Calculated properties

We ran the Bethe-Salpeter equation (on r²SCAN's bands) on BaReO₃N (#76) and found that its Eb^BSE (lowest singlet exciton) is 2.085 eV, its energy of the first bright exciton relative to the lowest singlet exciton is 246 meV, its energy difference ΔE between the first non-dark singlet state and the lowest singlet state is 12 meV, its total oscillator strength f_tot of the first bright exciton is 0.13 per nm³, its oscillator strength of the first bright exciton along its strongest polarization direction is 0.4 per nm³ and its ΔEST is 304.3 meV.

When normal spinel Mg₂TiO₄ is calculated with the Bethe-Salpeter equation (on r²SCAN's bands), the Eb^BSE (lowest singlet exciton) is 1.927 eV, the energy of the first bright exciton relative to the lowest singlet exciton is 129 meV, the energy difference ΔE between the first non-dark singlet state and the lowest singlet state is 129 meV, the total oscillator strength f_tot of the first bright exciton is 1.36 per nm³, the oscillator strength of the first bright exciton along its strongest polarization direction is 1.4 per nm³ and the ΔEST is 255.9 meV.

We ran the Bethe-Salpeter equation (on r²SCAN's bands) on TlBaPO₄ (#62) and found that its Eb^BSE (lowest singlet exciton) is 0.844 eV, its energy of the first bright exciton relative to the lowest singlet exciton is 26 meV, its energy difference ΔE between the first non-dark singlet state and the lowest singlet state is 26 meV, its total oscillator strength f_tot of the first bright exciton is 3.19 per nm³, its oscillator strength of the first bright exciton along its strongest polarization direction is 9.6 per nm³ and its ΔEST is 538.5 meV.

We ran the Bethe-Salpeter equation (on r²SCAN's bands) on BeCO3 (Cc) and found that its Eb^BSE (lowest singlet exciton) is 3.808 eV, its energy of the first bright exciton relative to the lowest singlet exciton is 1004 meV, its total oscillator strength f_tot of the first bright exciton is 0.14 per nm³ and its ΔEST is 459.7 meV.

When Y(OH)F₂·H₂O (#62) is calculated with the Bethe-Salpeter equation (on r²SCAN's bands), the Eb^BSE (lowest singlet exciton) is 1.185 eV, the energy of the first bright exciton relative to the lowest singlet exciton is 4 meV, the energy difference ΔE between the first non-dark singlet state and the lowest singlet state is 4 meV, the total oscillator strength f_tot of the first bright exciton is 0.42 per nm³, the oscillator strength of the first bright exciton along its strongest polarization direction is 1.3 per nm³ and the ΔEST is 237.8 meV.

We ran the Bethe-Salpeter equation (on r²SCAN's bands) on vacancy-ordered double perovskite Cs₂HfCl₆ (gap: HSE06) and found that its Eb^BSE (lowest singlet exciton) is 1.937 eV, its energy of the first bright exciton relative to the lowest singlet exciton is 368 meV, its total oscillator strength f_tot of the first bright exciton is 1.66 per nm³, its oscillator strength of the first bright exciton along its strongest polarization direction is 1.7 per nm³ and its ΔEST is 231.3 meV.

We ran the Bethe-Salpeter equation (on r²SCAN's bands) on Sr₂GaTaO₆ (#148) (gap: HSE06) and found that its Eb^BSE (lowest singlet exciton) is 1.038 eV, its energy of the first bright exciton relative to the lowest singlet exciton is 566 meV, its total oscillator strength f_tot of the first bright exciton is 0.98 per nm³, its oscillator strength of the first bright exciton along its strongest polarization direction is 2.9 per nm³ and its ΔEST is 247.9 meV.

We ran the Bethe-Salpeter equation (on r²SCAN's bands) on HfGeO₄ (#88) and found that its Eb^BSE (lowest singlet exciton) is 0.620 eV, its energy of the first bright exciton relative to the lowest singlet exciton is 0.000 meV, its total oscillator strength f_tot of the first bright exciton is 1.49 per nm³, its oscillator strength of the first bright exciton along its strongest polarization direction is 2.2 per nm³ and its ΔEST is 88.7 meV.

We ran the Bethe-Salpeter equation (on r²SCAN's bands) on Ba2AsCl (R-3m) and found that its Eb^BSE (lowest singlet exciton) is 0.256 eV, its energy of the first bright exciton relative to the lowest singlet exciton is 7 meV, its total oscillator strength f_tot of the first bright exciton is 0.67 per nm³, its oscillator strength of the first bright exciton along its strongest polarization direction is 1.0 per nm³ and its ΔEST is 48.5 meV.

When (H₃O)AlF₄ (#12) (gap: HSE06) is calculated with the Bethe-Salpeter equation (on r²SCAN's bands), the Eb^BSE (lowest singlet exciton) is 1.710 eV, the energy of the first bright exciton relative to the lowest singlet exciton is 319 meV, the total oscillator strength f_tot of the first bright exciton is 2.46 per nm³ and the oscillator strength of the first bright exciton along its strongest polarization direction is 7.4 per nm³.

We ran the Bethe-Salpeter equation (on r²SCAN's bands) on hafnon (HfSiO₄) and found that its Eb^BSE (lowest singlet exciton) is 1.185 eV, its energy of the first bright exciton relative to the lowest singlet exciton is 3 meV, its energy difference ΔE between the first non-dark singlet state and the lowest singlet state is 3 meV and its ΔEST is 123.0 meV.

When CsTaB2O6 (Pmn21) (gap: HSE06) is calculated with the Bethe-Salpeter equation (on r²SCAN's bands), the Eb^BSE (lowest singlet exciton) is 0.968 eV, the energy of the first bright exciton relative to the lowest singlet exciton is 216 meV, the total oscillator strength f_tot of the first bright exciton is 0.20 per nm³, the oscillator strength of the first bright exciton along its strongest polarization direction is 0.6 per nm³ and the ΔEST is 257.6 meV.

We ran the Bethe-Salpeter equation (on r²SCAN's bands) on vacancy-ordered double perovskite K2PdCl6 (Fm-3m) (gap: HSE06) and found that its Eb^BSE (lowest singlet exciton) is 1.002 eV, its energy of the first bright exciton relative to the lowest singlet exciton is 757 meV, its total oscillator strength f_tot of the first bright exciton is 0.21 per nm³, its oscillator strength of the first bright exciton along its strongest polarization direction is 0.2 per nm³ and its ΔEST is 311.5 meV.

We ran the Bethe-Salpeter equation (on r²SCAN's bands) on AcICl3 (P21) (gap: HSE06) and found that its Eb^BSE (lowest singlet exciton) is 0.980 eV and its ΔEST is 466.1 meV.

When Ra3BiO3Br3 (Pnma) (gap: HSE06) is calculated with the Bethe-Salpeter equation (on r²SCAN's bands), the Eb^BSE (lowest singlet exciton) is 1.133 eV, the energy of the first bright exciton relative to the lowest singlet exciton is 0.000 meV, the energy difference ΔE between the first non-dark singlet state and the lowest singlet state is 0.000 meV, the total oscillator strength f_tot of the first bright exciton is 0.17 per nm³, the oscillator strength of the first bright exciton along its strongest polarization direction is 0.5 per nm³ and the ΔEST is 549.5 meV.

When Cu₈B₂₄S₁₃ (#1) is calculated with the Bethe-Salpeter equation (on r²SCAN's bands), the Eb^BSE (lowest singlet exciton) is 0.205 eV, the energy difference ΔE between the first non-dark singlet state and the lowest singlet state is 68 meV and the ΔEST is 14.6 meV.

We ran the Bethe-Salpeter equation (on r²SCAN's bands) on Li₃AuO₃ (#12) and found that its Eb^BSE (lowest singlet exciton) is 1.814 eV, its energy of the first bright exciton relative to the lowest singlet exciton is 1124 meV, its total oscillator strength f_tot of the first bright exciton is 0.16 per nm³, its oscillator strength of the first bright exciton along its strongest polarization direction is 0.5 per nm³ and its ΔEST is 417.7 meV.

When K2TiO3 (Cmcm) (gap: HSE06) is calculated with the Bethe-Salpeter equation (on r²SCAN's bands), the Eb^BSE (lowest singlet exciton) is 1.672 eV, the energy of the first bright exciton relative to the lowest singlet exciton is 17 meV, the total oscillator strength f_tot of the first bright exciton is 0.54 per nm³, the oscillator strength of the first bright exciton along its strongest polarization direction is 1.6 per nm³ and the ΔEST is 60.9 meV.

We ran the Bethe-Salpeter equation (on r²SCAN's bands) on Ba₃Hf₂ZrO₉ (#164) and found that its Eb^BSE (lowest singlet exciton) is 0.408 eV, its energy difference ΔE between the first non-dark singlet state and the lowest singlet state is 1 meV and its ΔEST is 90.1 meV.

When double perovskite Ba₂YSbO₆ (gap: HSE06) is calculated with the Bethe-Salpeter equation (on r²SCAN's bands), the Eb^BSE (lowest singlet exciton) is 0.556 eV, the energy difference ΔE between the first non-dark singlet state and the lowest singlet state is 490 meV and the ΔEST is 230.6 meV.

When CsBF₄ (#216) is calculated with the Bethe-Salpeter equation (on r²SCAN's bands), the Eb^BSE (lowest singlet exciton) is 1.975 eV, the energy of the first bright exciton relative to the lowest singlet exciton is 789 meV, the total oscillator strength f_tot of the first bright exciton is 6.88 per nm³, the oscillator strength of the first bright exciton along its strongest polarization direction is 6.9 per nm³ and the ΔEST is 137.6 meV.

When RbAuCl2 (I4/mcm) (gap: HSE06) is calculated with the Bethe-Salpeter equation (on r²SCAN's bands), the Eb^BSE (lowest singlet exciton) is 1.233 eV, the energy of the first bright exciton relative to the lowest singlet exciton is 618 meV, the total oscillator strength f_tot of the first bright exciton is 0.97 per nm³, the oscillator strength of the first bright exciton along its strongest polarization direction is 2.9 per nm³ and the ΔEST is 509.0 meV.

We ran the Bethe-Salpeter equation (on r²SCAN's bands) on SrSiF6 (F-43m) (gap: G0W0) and found that its Eb^BSE (lowest singlet exciton) is 1.921 eV, its energy of the first bright exciton relative to the lowest singlet exciton is 720 meV, its energy difference ΔE between the first non-dark singlet state and the lowest singlet state is 720 meV, its total oscillator strength f_tot of the first bright exciton is 14.15 per nm³ and its oscillator strength of the first bright exciton along its strongest polarization direction is 14.2 per nm³.

When NaSbF6 (R-3) is calculated with the Bethe-Salpeter equation (on r²SCAN's bands), the Eb^BSE (lowest singlet exciton) is 3.735 eV, the energy of the first bright exciton relative to the lowest singlet exciton is 922 meV, the total oscillator strength f_tot of the first bright exciton is 0.92 per nm³, the oscillator strength of the first bright exciton along its strongest polarization direction is 2.7 per nm³ and the ΔEST is 391.1 meV.

When K₂LiInF₆ (#225) (gap: HSE06) is calculated with the Bethe-Salpeter equation (on r²SCAN's bands), the Eb^BSE (lowest singlet exciton) is 2.149 eV, the energy of the first bright exciton relative to the lowest singlet exciton is 427 meV, the total oscillator strength f_tot of the first bright exciton is 6.04 per nm³, the oscillator strength of the first bright exciton along its strongest polarization direction is 6.0 per nm³ and the ΔEST is 488.6 meV.

When LiSiBO₄ (#1) is calculated with the Bethe-Salpeter equation (on r²SCAN's bands), the Eb^BSE (lowest singlet exciton) is 1.047 eV, the energy difference ΔE between the first non-dark singlet state and the lowest singlet state is 0.000 meV and the ΔEST is 133.6 meV.

When LiCaTaS4 (I-4) is calculated with the Bethe-Salpeter equation (on r²SCAN's bands), the Eb^BSE (lowest singlet exciton) is 0.383 eV and the ΔEST is 34.9 meV.

We ran the Bethe-Salpeter equation (on r²SCAN's bands) on PbSn2BrF5 (Cm) (gap: HSE06) and found that its Eb^BSE (lowest singlet exciton) is 0.465 eV and its energy of the first bright exciton relative to the lowest singlet exciton is 0.000 meV.

We ran the Bethe-Salpeter equation (on r²SCAN's bands) on double perovskite Ba₂LuNbO₆ (gap: HSE06) and found that its Eb^BSE (lowest singlet exciton) is 0.727 eV, its energy of the first bright exciton relative to the lowest singlet exciton is 207 meV, its total oscillator strength f_tot of the first bright exciton is 2.75 per nm³, its oscillator strength of the first bright exciton along its strongest polarization direction is 2.8 per nm³ and its ΔEST is 168.4 meV.

We ran the Bethe-Salpeter equation (on r²SCAN's bands) on Lu₂Hf₂O₇ (#1) and found that its Eb^BSE (lowest singlet exciton) is 0.524 eV and its energy difference ΔE between the first non-dark singlet state and the lowest singlet state is 0.000 meV.

When Ba₂HfSnO₆ (#225) is calculated with the Bethe-Salpeter equation (on r²SCAN's bands), the Eb^BSE (lowest singlet exciton) is 0.355 eV, the energy difference ΔE between the first non-dark singlet state and the lowest singlet state is 355 meV and the ΔEST is 156.7 meV.

When LiBeCl₃ (#20) is calculated with the Bethe-Salpeter equation (on r²SCAN's bands), the Eb^BSE (lowest singlet exciton) is 1.347 eV, the energy of the first bright exciton relative to the lowest singlet exciton is 0.000 meV, the total oscillator strength f_tot of the first bright exciton is 0.22 per nm³, the oscillator strength of the first bright exciton along its strongest polarization direction is 0.7 per nm³ and the ΔEST is 248.2 meV.